First-principles data

When substitutional Ru on Al sites at the Σ5 (310)[001] STGB in L1₂ Al3Sc (1.89 solute atoms/nm²) is calculated with DFT-r2SCAN, the minimum Ru-Al distance is 2.47 Å, the minimum Ru-Sc distance is 3.11 Å and the grain boundary expansion relative to the clean boundary, measured along the boundary normal is -0.09 Å.